First-principles data

HSE gives CsLiMgS$_2$(100) surface (I$\bar{4}$m2, No. 119) (thickness t = 8.3 Å) a surface energy of 0.44 J/m^2.
PET-OMat-S (machine-learned potential) predicts that the (001) surface of NaVF4 (P21/c) (11.0 Å film) has a surface energy of 0.49 J/m^2.
HSE gives a thin (10$\bar{1}$1)-oriented layer of strontium oxide (thickness: approx. 15 Å) an IP of 5.26 eV.
r²SCAN gives neutral V$_\text{Pt}$ (next to 4 Ge) in NbPtGe (P2$_1$/m, No. 11) (36-atom supercell, referenced to the pure elements) an E$_f$ of 1.38 eV.
GGA-PBEsol gives CeTiGe(001) surface (I4/mmm, No. 139) (thickness t = 7.9 Å) a net magnetic moment μ of 0.37 μB per atom.
vdW-DF3-opt1 predicts that the (001) surface of Nb2Pt3 (Immm) (21.2 Å film) has a density of states N(E) averaged over approximately E$_F$ ± 0.2 eV of 0.914 states/eV per atom.
PET-OMat-S (machine-learned potential) predicts that a neutral Br vacancy (4-fold site) in Rb2NaScBr6 (I4/m) (30-atom cell, from the pure elements) has an E$_f$ of 3.06 eV.
HISS gives neutral V$_\text{Zn}$ (site 2 of 2) in Ca$_4$Zn$_3$In (I4/mmm, No. 139) (32-atom supercell) a density of states N(E) averaged over approximately E$_F$ ± 0.4 eV of 0.535 states/eV per atom.
r²SCAN predicts that SrBi$_2$HfS$_4$O$_2$ (P1, No. 1) has a formation energy from the elements of -1.64 eV atom⁻¹.
r²SCAN+rVV10 predicts that a two-dimensional structure of W$_2$Mo$_3$S$_{10}$ (Cm, No. 8) (1 ML) has an IP of 6.08 eV.
rev-vdW-DF2 gives Cu$_3$AsS$_3$Se (Cm, No. 8) a density of states N(E) averaged over approximately E$_F$ ± 0.4 eV of 0.278 states/eV per atom.
GGA-PBEsol gives MgIn$_2$ (Cm, No. 8) a formation energy from the elements of -0.05 eV atom⁻¹.